Computed values

double perovskite Ba₂InSbO₆ by DD-RSH-CAM -> calculated max. energy gap near E_F 3.561 eV, calculated HOMO-LUMO energy gap ΔE_HL 3.561 eV
KGeCl3 (space group P21/m), Sb substituting for Ge, 1 in 6 by B3LYP (remark: doubtful) -> calculated max. energy gap near E_F 1.787 eV